C₂H₄(ads) on Si-terminated WSi₂(112), tetragonal phase
functional: detailed balance with unit sticking on optB88-vdW//rev-vdW-DF2
remark: the same calculation in rev-vdW-DF2 missed its lab check on binding energies
log10 of the desorption rate constant in s⁻¹ (200 °C): 3.3
log10 of the desorption rate constant in s⁻¹ (300 °C): 5.7
log10 of the desorption rate constant in s⁻¹ (400 °C): 7.4

MoI₃ adsorbed on the Mo(111) surface
functional: detailed balance with unit sticking on r2SCAN+rVV10//rev-vdW-DF2
remark: the same calculation in rev-vdW-DF2 missed its lab check on binding energies
log10 of the desorption rate constant in s⁻¹ (200 °C): -74.5
log10 of the desorption rate constant in s⁻¹ (300 °C): -58.3
log10 of the desorption rate constant in s⁻¹ (400 °C): -47.0

HCOOH adsorbed on the Rh(111) surface
functional: detailed balance with unit sticking on r2SCAN+rVV10//rev-vdW-DF2
remark: the same calculation in rev-vdW-DF2 missed its lab check on binding energies; some starts fell apart, so it may be short-lived; the slab's lower magnetic state isn't used
log10 of the desorption rate constant in s⁻¹ (200 °C): 6.9
log10 of the desorption rate constant in s⁻¹ (300 °C): 8.5
log10 of the desorption rate constant in s⁻¹ (400 °C): 9.6

MoCl₃ adsorbed on the Si-terminated Mo₃Si(110) surface
functional: detailed balance with unit sticking on optB88-vdW//rev-vdW-DF2
remark: the same calculation in rev-vdW-DF2 missed its lab check on binding energies
log10 of the desorption rate constant in s⁻¹ (200 °C): -24.4
log10 of the desorption rate constant in s⁻¹ (300 °C): -17.0
log10 of the desorption rate constant in s⁻¹ (400 °C): -11.8